DFT results

compound, space group, system, method, remark, result
La2ScInO6, "C2/m, monoclinic", -, HSE06, -, calculated density 6.493 g/cm³; average distance from each atom to its closest neighbor 2.145 angstrom; unit-cell parameter a 10.03 angstrom; b lattice parameter 5.757 angstrom; lattice parameter c 5.753 angstrom; lattice parameter β (conventional cell) 124.8 °
SiCP2, "Pmn21, orthorhombic", -, RPA@r2SCAN, -, heat of formation 0.38 eV/atom
Cu2ZnTiS2Se2, "P1, triclinic", -, HLE16, -, computed E_g^dir 1.152 eV
Zr2HgAl, "I4/mmm, tetragonal", -, r²SCAN, -, V/N 20.2 Å³ per atom
lithium hexafluorostannate, "P312, trigonal", -, LDA, doubtful: it includes the strain energy of another functional's geometry, heat of formation -2.91 eV/atom
cadmium metastannate, "R3c, rhombohedral", R3 atomic arrangement with 100% mixed pairs, HISS, doubtful: it includes the strain energy of another functional's geometry, total energy with respect to the R-3 configuration with 25% unlike-atom pairs 17.27 meV/atom
NaLaSi2O6, "P4/mmm, tetragonal", -, GGA-PBEsol, doubtful, m_h* (harmonic average over directions) 1.286 mₑ
CsMnFeCl6, P312, -, MACE-MPA-0 (machine-learned potential), not the ground state, incompressibility 17 GPa
PtZrTiSe6, "Cm, monoclinic", with the lattice vectors of HfZrTiSe6, r2SCAN+rVV10, -, average distance from each atom to its closest neighbor 2.547 angstrom; average nearest-neighbor distance at the 6-coordinate Pt site 2.548 angstrom
SnC2N2Se2, P-1, -, r2SCAN+rVV10, -, m_h* (harmonic average over directions) 0.642 mₑ
ethanedinitrile, "Pbca, orthorhombic", -, LDA, doubtful: the cell may not be fully relaxed, electron effective mass m* 2.40 mₑ
Pd2AuCuSn4, "P-3m1, trigonal", with the lattice vectors of Co2AuCuSn4, SG4, -, computed electronic band gap 0.00 eV